DFT results

Q: What does LDA give for the (1 1 0) surface of CaSiN₂ (#122) (3.7 Å thick film)?
A: The ionization potential is 4.26 eV.

Task: estimate the r2SCAN result for a sheet of WMoTe2SSe (remark: doubtful).
Answer: ionization potential 5.24 eV

Q: What does HISS give for the (11-20) surface of ordered In₀.₄Al₀.₆P₀.₆Sb₀.₄ (#160) (6.2 Å thick film)?
A: The ionization potential is 5.58 eV.

Task: estimate the HSE03 result for an isolated sheet of MgV₂O₂F₈.
Answer: ionization potential 11.02 eV

Task: estimate the r²SCAN+rVV10 result for the (100) surface of Co2Ge3O8 (C2/m) (14.3 Å film) (remark: doubtful: the cells may be in different spin or electronic states, so their differences needn't come from the stated change).
Answer: ionization potential 4.95 eV

Task: estimate the TPSS result for the (110) surface of MgSnN2 (I-42d) (3.4 Å film).
Answer: ionization potential 5.31 eV

Q: What does MS-B86bl give for the (11-20) surface of SrBeAsH (#156) (4.0 Å thick film)?
A: The ionization potential is 4.05 eV.

Q: What does LDA give for the (1 0 0) surface of RbKCaH₄ (#107) (6.6 Å thick film)?
A: The ionization potential is 4.00 eV.

Task: estimate the LDA result for the (1 1 1) surface of cubic Mg₂Ge (3.7 Å thick film).
Answer: ionization potential 3.68 eV

Q: What does SG4 give for the (001) surface of In2SnO5 (Cmcm) (5.2 Å film)?
A: The ionization potential is 5.31 eV.

Q: What does SOGGA give for the (001) surface of Pb5Sn2S7 (P-1) (9.2 Å film)?
A: The ionization potential is 4.55 eV.

Task: estimate the LDA result for an isolated sheet of ordered Mg₀.₅Zn₀.₅Sn₂O₃ (remark: doubtful).
Answer: ionization potential 4.98 eV

Q: What does HISS+SOC give for the (0 1 0) surface of SrLaCuSe₃ (#11) (8.2 Å thick film)?
A: The ionization potential is 5.47 eV.

Task: estimate the r2SCAN result for the (0 0 1) surface of NaRhF₆ (#225) (8.3 Å thick film).
Answer: ionization potential 8.04 eV

Q: What does r²SCAN+rVV10 give for the (010) surface of KAuCdS2 (P2/c) (21.4 Å film)?
A: The ionization potential is 5.07 eV.

Task: estimate the PBEsol result for the (010) surface of In3Al2P3Sb2 (Cm) (6.3 Å film).
Answer: ionization potential 5.17 eV

Task: estimate the SOGGA result for the (1 0 0) surface of Zn₂NBr (#33) (12.4 Å thick film).
Answer: ionization potential 5.62 eV

Task: estimate the WC result for the (110) surface of LaAgInGa (F-43m) (5.0 Å film).
Answer: ionization potential 3.12 eV

Q: What does PBEsol give for the (11-20) surface of ordered Mg₀.₂₅Cd₀.₅Zn₀.₂₅Se (#156) (10.5 Å thick film)?
A: The ionization potential is 5.85 eV.

Q: What does PBEsol give for the (1 0 0) surface of Ga₅NAs₄ (#44) (3.8 Å thick film)?
A: The ionization potential is 5.57 eV.

Q: What does HISS give for a (100) film of Ba2Cu2O3 (about 13 Å thick (on the ordered crystal's own axes), with Ca for the outermost Ba)?
A: The ionization potential is 5.53 eV.

Q: What does LDA give for the (0 1 0) surface of Ba₂Y₂O₅ (#12) (6.4 Å thick film)?
A: The ionization potential is 3.37 eV.

Task: estimate the r²SCAN+D3(BJ) result for an isolated sheet of TiS₂I₂ (#12) (3 ML).
Answer: ionization potential 6.05 eV

Task: estimate the LDA result for the (1 0 0) surface of SrMgSi (#62) (7.7 Å thick film).
Answer: ionization potential 3.54 eV